Sn5P12S5 (Pm, monoclinic) | r2SCAN+rVV10 | formation energy: -0.21 eV/atom
ordered Sr0.5Ca0.5O (P4/mmm, tetragonal) | PBEsol, with the gap widened to HSE06's | electronic permittivity with the gap widened to HSE06's: 3.4 | static permittivity with the gap widened to HSE06's: 37.5
half-Heusler FeTiTe, temperature: 300, bands: hse06, carriers: holes, doping: 19 | AMSET without the carriers' screening of phonons (r2SCAN's bands fitted to HSE06's, with spin-orbit coupling) | mobility of holes at 300 K by AMSET: 56 cm²/(V s) | mobility of holes at 300 K by AMSET along the second-best axis: 56 cm²/(V s) | share of polar phonons in the pure crystal's scattering of holes at 300 K: 77 % | rate at which polar phonons scatter holes in the pure crystal at 300 K: 20.8 per ps | mobility with 10¹⁹ holes per cm³ at 300 K by AMSET: 45 cm²/(V s) | conductivity with 10¹⁹ holes per cm³ at 300 K by AMSET: 72 S/cm
hexagonal molybdenum disilicide | r2SCAN, Reuss's bound at 300 K | Reuss bulk modulus at 300 K by r2SCAN: 213.7 GPa [experimental value: MoSi2 (tetragonal, I4/mmm): bulk modulus 193.5 GPa (sample density 6.041 g/cm3, about 97% dense)]